First-principles data

oxygen-vacancy–chlorine complex near the interface of an amorphous HfO2 film on amorphous In2O3, within non-crystalline HfO2, 0.0 Å from interface no. 1
functional: r²SCAN
remark: one site in one model; a lower structure may be missing; not checked against measurements
binding energy Eb referenced to an isolated Cl atom, positive for a bound state, for the Fermi level at the valence band maximum of amorphous In2O3: 0.93 eV
binding energy of Cl relative to a free Cl atom (positive if bound), Fermi level at midgap of amorphous In2O3: 1.49 eV
energy required to remove the Cl atom to a free atom, with the Fermi level at the CBM of amorphous In2O3: 2.05 eV

model 2 of the a-SiO2/a-InGaZnO4 interface with a nearby O vacancy and added Cl, within non-crystalline InGaZnO4, 3.2 Å from interface no. 1
functional: HISS
remark: one site in one model; a nearby site is lower; a lower state of another sort isn't counted; a lower structure may be missing; not checked against measurements
binding energy Eb referenced to an isolated Cl atom, positive for a bound state, for the Fermi level at the valence band maximum of amorphous InGaZnO4: 0.99 eV
binding energy of Cl relative to a free Cl atom (positive if bound), Fermi level at midgap of amorphous InGaZnO4: 2.77 eV